| formula | system | method | remark | charge state stable for all Fermi levels in the Si band gap [e] |
|---|---|---|---|---|
| regular Hf atom (as a self-trapping site) near the interface of HfO2/SiO2 on Si(001) (model 2) | 5.0 Å into the amorphous HfO2 from interface 2, the first interface of SiO2 with HfO2, at a site bonded to 6 O | HSE06 hybrid DFT | one site in one model; shallow levels aren't counted | 0.00 |
| a regular Si-Si bond with added S near the interface of SiO2 on Si(001) | 0.2 Å into the amorphous SiO2 from interface 2 | TASK | one site in one model; shallow levels aren't counted; includes a wider rearrangement of the stack | 0.00 |
| N-vacancy–2H complex near the interface of a Si₃N₄ overlayer on Si(001) | 2.1 Å into the amorphous Si3N4 from interface 1 | TASK | one site in one model; shallow levels aren't counted; includes a wider rearrangement of the stack; the defect moves or rebonds away from this site | -1 |
| In replacing one Si atom near the interface of the Si₄O₅N₂/Si(001) stack after H addition | 3.4 Å into the Si from interface 1 | r2SCAN meta-GGA | one site in one model; shallow levels aren't counted | 0.00 |
| oxygen vacancy near the Si₂N₂O/Si(001) interface | 4.5 Å into the amorphous Si2N2O from interface 1, at a site bonded to 2 Si | HSE06 hybrid DFT | one site in one model; shallow levels aren't counted | 0.00 |
| C on Si's site near the interface of HfO2 on Si(001) | 3.2 Å into the Si from interface 1, the upper (001) face of Si against HfO2 | HISS | one site in one model; shallow levels aren't counted | 0.00 |
| interstitial H near the interface of Al2O3 on Si(001) | 6.3 Å into the amorphous Al2O3 from interface 1, the upper (001) face of Si against Al2O3, bonded to 1 O at charge +1, bonded to 2 Al at charge -1 | HISS | one site in one model; shallow levels aren't counted; includes a wider rearrangement of the stack | 1 |
| interstitial O near the interfaces of the Si(001)/SiO₂/Hf₀.₅Zr₀.₅O₂ stack | 2.6 Å into the amorphous SiO2 from interface 4, the lower (001) face of Si against SiO2, bonded to 1 O + 1 Si at charge 0 | TASK | one site in one model; shallow levels aren't counted | 0.00 |